Crystal; Space group; System; Functional; Remark; Result
Al1 Os1; Pm-3m, no. 221; vacancy-mediated vanadium diffusion, initial configuration V on Os site plus V(Os), ground-state pair has V shifted to the Al site; r²SCAN; "this method missed its lab check; an upper bound"; activation energy for diffusion with a frozen-in vacancy concentration 2.23 eV
Al1 N1; -; vacancy–vacancy defect pair (V_{Al}–V_{N}), total magnetic moment 1 μB for q = +1 and 0 μB for q = 0, metastable configuration at q = 0; HSE06; "the carrier changes its orbital on the way; from an extrapolated curve; such barriers missed their lab check, and real ones can be far lower"; ΔEb for hole capture, q = 0 (classical, from potential energy curves along the configuration coordinate) 0.41 eV
Ta(N(CH3)2)5 + HI → Ta(N(CH3)2)4I + HN(CH3)2 (gas phase); -; -; ωB97X-D3(BJ); -; "d(Ta-N) for the reacting bond of reactant 1 2.02 angstrom; Mayer bond order of the reacting Ta-N bond in the first reactant 1.10; Hirshfeld charge q_Ta in reactant 1 0.73 e; length of the reacting H–I bond in the second reactant 1.61 angstrom; Mayer bond order of the reacting H-I bond in the second reactant 0.99"
α-quartz SiO2; P3221; P on Si's site next to Sn on Si's site, charge 0, spin 1/2, about C1 symmetry; r2SCAN on HSE06 geometries; -; "total oxygen spin population 0.51 electrons; total phosphorus spin population 0.01 electrons; total silicon spin population 0.01 electrons; total tin spin population 0.47 electrons"
sapphire (Al2O3); -; carbon–lanthanum defect pair (C_{O}–La_{Al}), charge -1, spin 1/2, about C1 symmetry, nucleus: O with 4 Al at 1.85 to 1.95 Å, 2.67 Å from the atom with the most spin; DD-PBE0 on HSE06 geometries; -; "¹⁷O A_iso -21.0 MHz; anisotropic ¹⁷O hyperfine coupling constant b (A∥ = a + 2b) -3.57 MHz; e²qQ/h for ¹⁷O 2.09 MHz; Voronoi atomic spin population ρ 0.025 electrons"
rutile SnO2; P42/mnm; Sc on Sn's site, in its lowest form at each charge; DD-r2SCAN; not checked against measurements; "relaxation volume in charge state +1 with the Fermi level at the valence band maximum 4.5 Å³; charge-state +1 relaxation volume, Fermi level pinned to the conduction band edge 13.1 Å³"
antipolar orthorhombic (Pbca) Hf0.5Zr0.5O2 with Ho on 18.8% of the cation sites and compensating vacancies on 4.69% of the O sites; -; stress-free, one quasi-random Hf13Zr13Ho6O61 cell; LDA; "not checked against measurements; the polar phase is strongly distorted; a more distorted form of the stress-free polar phase is lower; the antipolar phase is strongly distorted; a more distorted form of the stress-free antipolar phase is lower"; energy relative to the polar orthorhombic Pca2_1 phase -18.8 meV per formula unit
indium zinc oxide (amorphous, 5 In per 1 Zn); -; "O atom (neighbours In at 2.17 Å (which has 6 O), In at 2.18 Å (4 O), In at 2.21 Å (6 O), In at 2.25 Å (5 O); 2.41 Å from the defect) at an O vacancy (charge 0; the missing O was bonded to 4 In; nearest metals In at 1.9 Å, In at 1.9 Å, In at 2.3 Å, In at 2.4 Å and In at 3.8 Å), 1 eV line broadening, absolute energy scale set by the measured peak of ZnO"; r2SCAN with a full core hole; "such values missed their lab check; a learned potential made the glass; it may ionize in a larger cell"; "O K-edge XANES onset energy at σ = 0.25 Mb 531.38 eV; spectral centroid Ec of the oxygen K-edge absorption in the range 528 to 548 eV 537.95 eV; O K-edge XANES peak energy (peak 1 of 2) 534.3 eV; photon energy of O K-edge absorption peak 2 of 2 537.6 eV"
Cl diffusion along the Σ3 (112)[1-10] symmetric tilt grain boundary in fcc Cu; -; -; PBEsol; the same calculation in r2SCAN missed its lab check; [11-1] diffusion activation energy, migration plus any defect formation 1.37 eV
Pd diffusion along the Σ7 (21-30)[0001] symmetric tilt grain boundary in hcp Ru; -; -; PBEsol; the same calculation in r2SCAN missed its lab check; "substitutional Pd energy relative to the most stable Pd site there 0.00 eV; relative energy of the substitutional Pd–vacancy pair on Ru sites, referenced to the most stable Pd state there 1.25 eV; relative energy of the Pd interstitial or interstitialcy, referenced to the most stable Pd state there 1.52 eV"
single Co adatom on monolayer h-BN under 1.5% of biaxial tension; -; -; transition-state theory on rev-vdW-DF2 with r2SCAN+rVV10's prefactor; "the same calculation in r2SCAN+rVV10 missed its lab check on barriers; a closer site of lower spin may have been missed; only a scale, as the barrier is under 3 kT"; "hopping rate per path in the easiest direction at 250 °C 2.1e+11 s⁻¹; hopping rate per path in the easiest direction at 400 °C 4e+11 s⁻¹"
reaction of the HF2⁻ anion with ScF2(H2O)–NHSc(OH)2(H2O) (model compound for ScN) that cleaves the Sc–N linkage in water; -; plus 3 explicit H2O, etchant conc. 1 M, route beginning with attachment of the incoming group to the metal; LC-ωPBE-D3(BJ)/SMD//B3LYP-D4; "this method missed its lab check; includes the metal's uptake of water; the metal may hold too few waters; forms with a further bridge, which can be much lower, were left out"; "free energy of the pre-reaction complex with respect to the isolated reactants at 25 °C -77.2 kJ mol⁻¹; first transition-state free energy referenced to the reactants at infinite separation (scandium–fluorine bond formation, 25 °C) -52.5 kJ mol⁻¹; relative Gibbs energy of intermediate 1 (bond intact, new group other than H2O on the metal center, 25 °C, separated reactants = 0) -108.8 kJ mol⁻¹; relative free energy of TS2 at 25 °C (Sc-F bond formation, separated reactants taken as zero) -78.4 kJ mol⁻¹; ΔG of the second intermediate vs. separated reactants (bond intact, new ligand other than H2O on the metal, 25 °C) -123.2 kJ mol⁻¹; G(TS3, Sc-N breaking + H transfer) − G(separated reactants) at 25 °C -79.5 kJ mol⁻¹"
wet-etch cleavage of the Ge–O bond of Ge(GeH3)3–OGeH3 (Ge native-oxide cluster model) by HF(aq); -; with 3 extra explicit water molecules and 1 M etchant, via an associative route; r2SCAN-D4/SMD//B3LYP-D4; "this method missed its lab check; the change with temperature is unreliable; rough, as its top isn't a saddle"; log10 of the per-bond transition state theory rate in s⁻¹ at 80 °C in 1 M etchant 0.1
uncovered GaAs(110) surface; -; "reaction Si2Cl6 → SiCl3* + SiCl3* (dissociative adsorption; SiCl3 = trichlorosilyl), 1.35 nm² surface cell"; HSE06-D3(BJ)//r2SCAN+rVV10; not checked against measurements; energy of the product relative to the separated reactants -1.85 eV
argutite (GeO2); -; rhodium atom occupying a germanium lattice site, charge 0, spin 1/2, about D2h symmetry, nucleus: Ge with 6 O at 1.88 to 1.91 Å, 3.44 Å from the atom with the most spin, mean of 4 alike; PBEsol on HSE06 geometries; the isotropic part lacks core polarization; "⁷³Ge Fermi contact hyperfine interaction 1.05 MHz; uniaxial part (A∥ − A_iso)/2 of the Ge-73 hyperfine tensor -0.03 MHz"
4H-SiC; P63mc, no. 186; silicon–titanium defect pair (Si_{C}–Ti_{Si}), 4H polytype, charge +1, spin 1/2, on the quasi-cubic site of C and the quasi-cubic site of Si, about C3v symmetry, nucleus: Si with 4 C at 1.89 to 1.90 Å, 3.36 Å from the atom with the most spin; HSE06; -; "Voronoi atomic spin population ρ 0.002 electrons; s-projected spin magnetization within the atom's PAW sphere 0.002 electrons"
non-polar orthorhombic (Pbcn) HfO2 with Sn on 6.25% of the cation sites; -; clamped to the polar phase's (001) plane at -2% biaxial strain, in its own lowest orientation, one quasi-random Hf30Sn2O64 cell; r2SCAN+rVV10; -; "V/N_cation 36.06 Å³; average in-plane stress (positive = tensile, negative = compressive) -2.2 GPa"
indium gallium oxide (amorphous, 1 In per 5 Ga); -; "O atom (bonded to 1 In and 2 Ga; 2.66 Å from the defect) at an O vacancy holding two H (charge 0; as two H on metals; the missing O was bonded to 1 In and 2 Ga; nearest metals Ga at 2.0 Å, In at 2.0 Å, Ga at 2.4 Å, Ga at 3.0 Å and Ga at 3.2 Å)"; HSE06 on r2SCAN geometries; "such values missed their lab check; a learned potential made the glass"; nuclear quadrupole coupling constant C_Q of ¹⁷O 4.69 MHz
clean MgO(100) slab; -; F atom (bonded to 5 Mg of the surface) of reacted hexafluorobutadiene (split into C4F5 (on Mg and O) and F (on Mg)), surface concentration Γ = 0.71 nm⁻²; PBEsol ΔSCF on r2SCAN+rVV10 geometries; "not checked against measurements; other products may be lower"; ΔEB(F 1s) relative to gas-phase C4F6, F bonded to C at 1.31 Å -4.51 eV
interstitial hydrogen in amorphous indium hafnium oxide (In:Hf = 5:1); -; -; HSE06; "a learned potential made the glass; not checked against measurements; the RPA puts such levels lower in energy"; (+1/-1) transition level standard deviation over samples (most stable site per charge, only hydride configurations in the -1 state) 0.11 eV
reconstructed adsorbate-free β-Si3N4(0001); -; one impact of a neutral 25 eV Ar atom, target at 0 K, bombarded at normal incidence, line of incidence 0.67 Å from N (0.5 Å below the surface) and 1.64 Å from Si (0.9 Å below), depth zero at the highest host atom, negative on the vacuum side; r2SCAN molecular dynamics; one trajectory, not a mean; "kinetic energy of the substrate at t = 42 fs 8.80 eV; kinetic energy of the substrate at t = 55.1 fs 5.39 eV; kinetic energy of the substrate at t = 116.8 fs 6.01 eV; kinetic energy of the substrate at t = 167.3 fs 6.20 eV; kinetic energy of the substrate at t = 220.2 fs 7.83 eV; kinetic energy of the substrate at t = 253.4 fs 6.01 eV"
Si dangling bond (backed by three N) with added Cl near the interface of SiO2 on Si3N4 (model 2); -; depth in a-Si3N4 = 2.3 Å, relative to interface 1; HSE06; "one site in one model; the site was built around H, so may be tight; a lower structure may be missing; not checked against measurements"; "ΔE_pass relative to Cl2 molecules, EF at mid-gap of a-Si3N4 (negative = exothermic) -2.89 eV; passivation reaction energy with HCl as source and 1/2 H2 as by-product, EF at mid-gap of amorphous Si3N4 (negative if exothermic) -1.91 eV"
cubic Sc2O3; -; fluorine–fluorine defect pair (F_{O}–F_{O}), defect charge of 0; r²SCAN; such values missed their lab check, which had only other elements; "Sc 2p binding energy shift relative to defect-free bulk in the initial-state approximation (single atom 4.0 Å from the defect centre) -0.41 eV; Sc 2p binding energy shift relative to defect-free bulk in the initial-state approximation (single atom 4.8 Å from the defect centre) -0.29 eV"
elementary step CHOH* → CH* + OH* over Mo/Si-terminated MoSi2(110) (tetragonal phase); -; -; harmonic transition-state theory on r2SCAN+rVV10//rev-vdW-DF2; the same calculation in rev-vdW-DF2 missed its lab check on barriers; "base-10 logarithm of the forward reaction rate constant in s⁻¹ at 200 °C 12.1; base-10 logarithm of the forward reaction rate constant in s⁻¹ at 300 °C 12.3; base-10 logarithm of the forward reaction rate constant in s⁻¹ at 400 °C 12.5; log₁₀(k_−1/s⁻¹), reverse step, per site with θ = 1 for each reacting adsorbate, T = 300 °C -7.2"